rhombohedral SrBi₂O₄ in R-3m, n-type carriers; HSE06 + SOC; highest power factor over relaxation time (300 K) 19 ×10¹⁰ W/(m K² s); highest power factor over relaxation time (600 K) 36 ×10¹⁰ W/(m K² s); highest power factor over relaxation time (900 K) 46 ×10¹⁰ W/(m K² s)
Ba2HfO4 in Pbam, electrons; r²SCAN + SOC; Seebeck coefficient at 900 K (doping 1e+18 per cm³) -587 μV/K; Seebeck coefficient at 900 K (doping 1e+19 per cm³) -389 μV/K; Seebeck coefficient at 900 K (doping 1e+20 per cm³) -201 μV/K; Seebeck coefficient at 900 K (doping 1e+21 per cm³) -76 μV/K
orthorhombic BaMgSnSb₂ in Cmc2₁; HSE06 + SOC; undoped conductivity over relaxation time (c, 300 K) 41 ×10¹⁸ per Ω m s; undoped conductivity over relaxation time (c, 600 K) 42 ×10¹⁸ per Ω m s; undoped conductivity over relaxation time (c, 900 K) 43 ×10¹⁸ per Ω m s
cubic SnSe₂ in Fd-3m; r²SCAN+rVV10; energy above hull 6 meV/atom; cohesive energy 3.39 eV/atom; density 5.77 g/cm³; formation energy with spin-orbit coupling -0.433 eV/atom [lab value: SnSe2 (P-3m1): cohesive energy = 3.03 eV per atom (heats of formation), formation enthalpy = -124.7 kJ/mol (298 K); SnSe2 (trigonal, P-3m1): density = 6.01 g/cm³]
SnO in Pmn21, at 600 K; r²SCAN+rVV10; cubic forces at classical thermal displacements percent of harmonic 27; four phonon percent of heat carrying phonons scattering 16; tunnelling percent of conductivity 2
MgCoO2 in P21/m, at 600 K; r²SCAN+U; lattice thermal conductivity (a) 6.0 W/(m K); lattice thermal conductivity (b) 8.4 W/(m K); lattice thermal conductivity (c) 6.4 W/(m K)
orthorhombic Sr₄(CN₂)N₂ in Pnma; r2SCAN; electron Frohlich coupling 2.05; electron polaron binding 83 meV; electron polaron mass 0.68 m_e; hole Frohlich coupling 8.18; mean longitudinal polar phonon 39 meV
tetragonal Ba₅Gd₈Zn₄O₂₁ in I4/m; r²SCAN and HSE06; strongest infrared line 312 cm-1; strongest infrared line's intensity 6432 km/mol; total infrared intensity 29039 km/mol; highest polar longitudinal frequency 588 cm-1